With DFT-r2SCAN, we obtain for the CaFe2O4-type BaLa₂O₄(001) surface (remark: on (001), next to Ba and O) a r2SCAN H₂* dissociation barrier of 0.39 eV, a dissociative adsorption barrier of gas-phase H₂ (r2SCAN) of 0.29 eV, a r2SCAN final-state (FS) energy of H₂ split into neighbouring adsorbates of -0.02 eV and a r2SCAN transition-state energy for H₂ dissociation of 0.29 eV. Calculations on OsAsSe (P21/c) with DFT-r2SCAN yield a bulk modulus B_0 of 157 GPa. Calculations on CuZnGaSe₃ (#122) with DFT-r2SCAN yield a bulk modulus B_0 of 68 GPa. With the study of adsorption in HSE06+D4 (starting from r²SCAN's structures), we obtain for the BaCaGa₄O₈(110) surface (#44) a HSE06-D4 E_ad of F of 0.076 eV. With DFT-r2SCAN, we obtain for Nb2Sb4O11 (P-1) a crystal elongation from the Wulff construction of 1.19, an equilibrium crystal shape (ECS) flatness of 1.13, a fraction of the Wulff shape covered by the predominant {hkl} family of 29 %, a weighted surface energy of the Wulff shape of 0.405 J/m2, a ΔE_f (5 nm particle) of -1.944 eV atom⁻¹ and a Wadell sphericity of the Wulff polyhedron of 0.87. With DFT-r2SCAN, we obtain for CoSn (#194) (remark: the magnetic order is undecided) a largest atomic magnetic moment of 1.35 μ_B, a J_s of 0.00 T, a modulus of the electron spin polarization P(E_F) of 0.00 % and an energetic preference for ferromagnetism over the lowest-lying alternative ordering of -3.3 meV per magnetic atom. Calculations on ordered MgTe₀.₅Se₀.₅ (#160) with HSE06+D3 yield a calculated E_g of 2.8 eV. Calculations on the (210) surface of ScPtSi (Pnma) with DFT-r2SCAN yield a vacuum work function of 4.0 eV. Calculations on KV₃O₇ (#12) (element: V) with PBEsol+U+V yield an average Hubbard interaction ⟨U⟩ by the linear-response (LR) method of 6.46 eV, an average metal–ligand intersite Hubbard V from linear response of 1.20 eV and a d-orbital contribution to the valence band maximum from PBEsol+U+V of 42 %. Calculations on InSiSe₃ (#162) with optB86b-vdW yield a net spin moment of 0.0 μB/atom. With DFT-r2SCAN, we obtain for Ti2CrRh (P4/mmm) (remark: the magnetic order is undecided) a net spin moment of 0.2 μB/atom. Calculations on Au₂SnF₈ (#12) with DFT-r2SCAN yield an E_f of -1.7 eV atom⁻¹. With DFT-r2SCAN, we obtain for UTcIr₂ (#123) an E_f of -0.6 eV atom⁻¹. With r²SCAN+rVV10, we obtain for the (010) surface of CaAlO(BO₃) (#37) a χ (semilocal DFT) of 1.25 eV and an ionization potential (semilocal DFT) of 6.60 eV. Calculations on the (100) surface of BaTe2F10 (C2/c) with r²SCAN+rVV10 yield a γ_surf of 0.2 J/m2. With r²SCAN+rVV10, we obtain for TaCuGe₂ (#129) an E_f of -0.2 eV atom⁻¹.